LAK run on BaCd2O3 in P-3m1 finished: volume per atom = 16.0 Å³ per atom
HSE06 hybrid DFT run on Ag2CrInO4 in No. 12 (remark: not the ground state) finished: calculated energy band gap = 2.19 eV
HSE06 hybrid DFT run on W3Si5Ge in C2 finished: volume per atom = 13.6 Å³ per atom
DFT (PBEsol) run on BaRh2Sb in No. 166 finished: volume per atom = 23.9 Å³ per atom